{"compound": "NbTaLi₂O₆", "space_group": "R3", "system": "neutral Ta monovacancy (V_Ta), 40 atoms per supercell, pure elements as reference", "method": "AM05", "remark": "doubtful: it includes the strain energy of another functional's geometry", "defect formation energy [eV]": 17.1}
{"compound": "BiF₅", "space_group": "I4/m", "system": "neutral interstitial H atom (Hᵢ), Bi-rich limit, 24-atom supercell", "method": "PET-OMat-S (machine-learned potential)", "remark": "doubtful: it includes the strain energy of another functional's geometry", "defect formation energy [eV]": -2.1}
{"compound": "CuO", "space_group": "P4₂/mmc", "system": "neutral Cu monovacancy (V_Cu), O-rich limit, 32-atom supercell", "method": "DFT-PBEsol", "defect formation energy [eV]": 0.1}
{"compound": "chalcopyrite InAgS₂", "space_group": "I-42d", "system": "neutral In-on-Ag antisite (In_Ag), 32 atoms per supercell, pure elements as reference", "method": "DFT-r2SCAN", "defect formation energy [eV]": 1.0}
{"compound": "GeSi₃", "space_group": "Amm2", "system": "neutral interstitial Si (Siᵢ), 32-atom supercell at +0.75% equibiaxial strain parallel to (11-20), Ge-rich growth conditions", "method": "PET-OMat-S (machine-learned potential)", "defect formation energy [eV]": 3.1}
{"compound": "In₈TeSeS₆", "space_group": "Cm", "system": "neutral Se-on-S antisite (Se_S) (site 4 of 4), 32 atoms per supercell, pure elements as reference", "method": "DFT-r2SCAN", "defect formation energy [eV]": 0.2}
{"compound": "Ru₂LaSi₂", "space_group": "I4/mmm", "system": "neutral Si monovacancy (V_Si), 25 atoms per supercell, pure elements as reference", "method": "DFT-PBE", "remark": "doubtful: it includes the strain energy of another functional's geometry", "defect formation energy [eV]": 4.3}
{"compound": "Al₂GaP₂As", "space_group": "Imm2", "system": "neutral As-on-P antisite (As_P), 30 atoms per supercell, pure elements as reference", "method": "MACE-MPA-0 (machine-learned potential)", "defect formation energy [eV]": 0.3}
{"compound": "SrN₂", "space_group": "I4/mmm", "system": "neutral interstitial H atom (Hᵢ), N-rich limit, 24-atom supercell", "method": "DFT-PBE", "defect formation energy [eV]": 0.8}
{"compound": "AlGa₂In₃As₆", "space_group": "P3m1", "system": "neutral In monovacancy (V_In) (site 3 of 3), 36 atoms per supercell, pure elements as reference", "method": "DFT-PBEsol", "remark": "doubtful", "defect formation energy [eV]": 2.8}
{"compound": "TiHfN₂", "space_group": "P-6m2", "system": "neutral N monovacancy (V_N), 36 atoms per supercell, pure elements as reference", "method": "DFT (LDA)", "remark": "doubtful: it includes the strain energy of another functional's geometry", "defect formation energy [eV]": 4.4}
{"compound": "Pt2Si", "space_group": "I4/mmm", "system": "neutral H interstitial, 24-atom cell, Pt-rich", "method": "PET-MAD-S 1.6 (machine-learned potential)", "remark": "doubtful", "defect formation energy [eV]": 1.6}